Simulation summary

Task: estimate the r²SCAN result for a dilute Os impurity in intermetallic Ta3W [Immm].
Answer: heat of solution of Os -1.50 eV, heat of solution of Os at saturation -0.01 eV and change of volume by one atom of Os -2.9 Å³